First-principles data

| crystal | system | method | remark | C_Q (e²qQ/h) of ¹⁷O [MHz] |
|---|---|---|---|---|
| amorphous In-Ga-Zn-O (In:Ga:Zn = 3:1:1) | O atom (bonded to 4 In; 3.17 Å from the defect) at an O vacancy (charge +2; the missing O was bonded to 2 In and 1 Ga; nearest metals Ga at 2.1 Å, In at 2.2 Å, In at 2.3 Å, In at 3.1 Å and Zn at 3.4 Å) | HSE06 on r²SCAN geometries | such values missed their lab check; a learned potential made the glass | 1.80 |
| amorphous Ga-Zn oxide (Ga:Zn = 1:2) | O atom (bonded to 1 Ga and 3 Zn; 2.99 Å from the defect) at an O vacancy (charge 0; the missing O was bonded to 1 Ga and 3 Zn; nearest metals Zn at 1.5 Å, Ga at 1.7 Å, Zn at 2.2 Å, Zn at 2.2 Å and Zn at 3.3 Å) | LAK on r²SCAN geometries | such values missed their lab check; a learned potential made the glass; the sign means little, as η is near 1 | 1.54 |
| a-GaZnO (Ga:Zn = 2:1) | O atom (bonded to 3 Ga at 1.89 to 2.08 Å), defect-free, quenched sample 7 | r²SCAN with semicore states | such values missed their lab check; a learned potential made the glass | 5.32 |
| amorphous In-Zn oxide (In:Zn = 1:5) | O atom (bonded to 4 Zn; 3.18 Å from the defect) at interstitial H (charge -1; as H on metal; nearest metals Zn at 1.7 Å, Zn at 1.7 Å, Zn at 1.9 Å, Zn at 3.1 Å and Zn at 3.2 Å) | LAK on r²SCAN geometries | such values missed their lab check; a learned potential made the glass; usually not the lowest form at this charge; the sign means little, as η is near 1 | -2.96 |
| amorphous InGaZnO₄ | O atom (bonded to 3 In and 1 Ga; 3.62 Å from the defect) at an O vacancy with one H 2.3 Å away (charge +1; as H on metal; the missing O was bonded to 1 In, 1 Ga and 2 Zn; the metals nearest to the vacant site are Ga at 2.0 Å, Zn at 2.2 Å, Zn at 2.4 Å, In at 3.0 Å and Ga at 3.1 Å) | LAK on r²SCAN geometries | such values missed their lab check; a learned potential made the glass | -2.20 |
| a-InGaO (In:Ga = 1:5) | O atom (bonded to 1 In and 2 Ga at 1.82 to 2.13 Å) (the highest in coupling of 3 such), defect-free, quenched sample 8 | LAK on r²SCAN geometries | such values missed their lab check; a learned potential made the glass | 5.98 |
| a-InGaO (In:Ga = 1:1) | O atom (bonded to 1 In and 2 Ga; 3.82 Å from the defect) at an O vacancy (charge 0; the missing O was bonded to 1 In and 2 Ga; nearest metals Ga at 1.5 Å, Ga at 1.7 Å, In at 2.3 Å, In at 3.5 Å and In at 3.6 Å) | LAK on r²SCAN geometries | such values missed their lab check; a learned potential made the glass | 3.94 |
| amorphous In-Ga-Zn-O (In:Ga:Zn = 3:2:1) | O atom (bonded to 2 In, 1 Ga and 1 Zn; 3.97 Å from the defect) at an O vacancy holding two H (charge +2; as one H on metal and a hydroxyl; the missing O was bonded to 2 In and 1 Ga; nearest metals In at 2.0 Å, In at 2.1 Å, Ga at 2.8 Å, Ga at 3.0 Å and Ga at 3.4 Å) | HSE06 on r²SCAN geometries | such values missed their lab check; a learned potential made the glass | -2.69 |